{"compound": "PbGeP2O8", "space_group": "C2/c", "system": "neutral Pb-on-P antisite defect (PbP), 48-atom supercell, referenced to the pure elements", "method": "MACE-MPA-0 (machine-learned potential)", "formation energy [eV]": 7.9}
{"compound": "Cu4Au2Pt3", "space_group": "C2/m", "system": "neutral Pt-on-Cu antisite defect (PtCu) (next to 3 Au, 3 Cu and 6 Pt), 36-atom supercell, referenced to the pure elements", "method": "r²SCAN+SOC", "remark": "doubtful: it includes the strain energy of another functional's geometry", "formation energy [eV]": 0.1}
{"compound": "B5N3P2", "space_group": "Imm2", "system": "neutral B-on-P antisite defect (BP), 70-atom supercell, referenced to the pure elements", "method": "MACE-MPA-0+D3(BJ) (machine-learned potential)", "formation energy [eV]": 0.5}
{"compound": "Ge7S2Se2Te3", "space_group": "Cm", "system": "neutral interstitial Ge (Ge_i), 56-atom supercell, referenced to the pure elements", "method": "GGA-PBEsol", "formation energy [eV]": 1.9}
{"compound": "Ag3Cu2Al3", "space_group": "P3m1", "system": "neutral Cu vacancy (next to 3 Al and 9 Cu), 32-atom cell, from the pure elements", "method": "HSE", "remark": "doubtful: it includes the strain energy of another functional's geometry", "formation energy [eV]": 0.8}
{"compound": "PtY8Se3S4", "space_group": "R-3m", "system": "neutral S-on-Se antisite defect (SSe), 32-atom supercell, referenced to the pure elements", "method": "r²SCAN", "formation energy [eV]": -0.5}
{"compound": "Ga3AuNi4", "space_group": "P4/mmm", "system": "neutral Au-site vacancy (VAu), 32-atom supercell, referenced to the pure elements", "method": "DFT-LDA", "remark": "doubtful: it includes the strain energy of another functional's geometry", "formation energy [eV]": 1.7}
{"compound": "RhIrBaO6", "space_group": "P312", "system": "neutral interstitial Rh (Rh_i), 27-atom supercell, referenced to the pure elements", "method": "PET-MAD-S 1.6 (machine-learned potential)", "formation energy [eV]": -1.6}
{"compound": "Al4In3P4Sb3", "space_group": "R3m", "system": "neutral Al-site vacancy (VAl) (site 2 of 4), 42-atom supercell, referenced to the pure elements", "method": "PET-OMat-S (machine-learned potential)", "formation energy [eV]": 0.5}
{"compound": "Ni4MgCa2Sb3", "space_group": "P-4m2", "system": "neutral interstitial Mg (Mg_i), 30-atom supercell, referenced to the pure elements", "method": "MACE-MPA-0 (machine-learned potential)", "formation energy [eV]": 2.0}
{"compound": "NaCaYF6", "space_group": "P3", "system": "neutral F interstitial, 27-atom cell, from the pure elements", "method": "GGA-PBEsol", "formation energy [eV]": 1.0}
{"compound": "SnMo3S6Se2", "space_group": "P3m1", "system": "neutral Se-on-Mo antisite defect (SeMo) (site 1 of 3), 36-atom supercell, referenced to the pure elements", "method": "PET-OMat-S (machine-learned potential)", "remark": "doubtful: it includes the strain energy of another functional's geometry", "formation energy [eV]": 5.0}